We ran r2SCAN+rVV10 on AlMe2(OiPr) adsorbed on α-cristobalite SiO2(101) with 2.4 OSiMe3 and 2.4 OH per nm² (coverage 0.61 per nm², intact) (remark: distant slab atoms move, so it may depend on the cell's size; one of several forms of this termination) and found that its distortion energy of the surface on adsorption is 0.48 eV, its adsorbate distortion energy is 0.27 eV, its interaction energy of the deformed adsorbate and surface is -1.89 eV and its dispersion component of the adsorption energy from the nonlocal correlation functional is -0.71 eV.